Calculated properties

| Formula | Symmetry | System | Functional | Work function Φ [eV] |
|---|---|---|---|---|
| B2GeTa5(101) | I4/mcm | top layer B, then Ta | r²SCAN | 4.21 |
| GaHfNi(11-21) | P-62m | top layer NiGa, then Hf | r²SCAN | 4.49 |
| D03 AlCu3(100) | - | top layer 2 Cu, then CuAl | r²SCAN | 4.34 |
| BaCa3Zn2 | P4mm | (100) surface, ending in half a plane of Ca2Zn over BaCaZn | r²SCAN | 2.91 |